Calculated properties

At the r²SCAN+SOC level, CaSr₂TeO₆ (No. 148) shows a valence-band spin-splitting energy of 0.00 meV, a spin-splitting parameter α of the valence band of 0.00 eV Å, a conduction-band spin splitting of 0.00 meV and a CB spin-splitting coefficient α of 0.00 eV Å.
According to r²SCAN+SOC, LuTlFr₂F₆ (No. 225) has a valence-band spin-splitting energy of 0.00 meV, a spin-splitting parameter α of the valence band of 0.00 eV Å, a conduction-band spin splitting of 0.00 meV and a CB spin-splitting coefficient α of 0.00 eV Å.
According to r²SCAN+SOC, niobium pentafluoride (No. 62) has a valence-band spin-splitting energy of 0.00 meV, a spin-splitting parameter α of the valence band of 0.00 eV Å, a conduction-band spin splitting of 0.00 meV and a CB spin-splitting coefficient α of 0.00 eV Å.
At the r²SCAN+SOC level, LaAcO2Se (I4mm) shows a valence-band spin-splitting energy of 0.00 meV, a conduction-band spin splitting of 1 meV and a CB spin-splitting coefficient α of 0.11 eV Å.